Computed values

With DFT-HSE06, we obtain for V7Mn (I4/mmm, tetragonal) a V/N of 13 Å3/atom.